Calculated properties

[LAK on r²SCAN geometries] amorphous InGaZnO4 of low density (5.53 g/cm³), O atom (bonded to 1 Ga and 2 Zn; 2.63 Å from the defect) at interstitial H (charge -1; as H on metal; nearest metals In at 1.9 Å, In at 2.0 Å, Zn at 2.2 Å, Ga at 3.2 Å and Zn at 3.3 Å) (remark: such values missed their lab check; a learned potential made the glass; usually not the lowest form at this charge): nuclear quadrupole coupling constant C_Q of ¹⁷O = 4.41 MHz
[r²SCAN] amorphous oxide with a metal composition of In:Ga:Zn = 1:3:2, O atom (bonded to 1 In and 2 Ga at 1.84 to 2.17 Å), sample 7, generated by quenching, no defect introduced (remark: such values missed their lab check; a learned potential made the glass): nuclear quadrupole coupling constant C_Q of ¹⁷O = 5.26 MHz, quadrupolar asymmetry = 0.10
[HSE06 on r²SCAN geometries] amorphous oxide with a metal composition of In:Ga:Zn = 4:1:1, O atom (of a hydroxyl; neighbours In at 2.17 Å (which has 5 O), In at 2.24 Å (6 O), In at 2.33 Å (6 O); H at 0.977 Å; 0.98 Å from the defect) at interstitial H (charge +1; as a hydroxyl; nearest metals In at 2.5 Å, In at 2.6 Å, In at 2.8 Å, Ga at 3.1 Å and In at 3.1 Å) (remark: such values missed their lab check; a learned potential made the glass): nuclear quadrupole coupling constant C_Q of ¹⁷O = -5.90 MHz, quadrupolar asymmetry = 0.49
[HSE06 on r²SCAN geometries] a-In-Zn-O (cation ratio In:Zn = 5:1), O atom (bonded to 2 In and 1 Zn at 1.93 to 2.03 Å), sample 1, generated by quenching, no defect introduced (remark: such values missed their lab check; a learned potential made the glass): nuclear quadrupole coupling constant C_Q of ¹⁷O = 5.61 MHz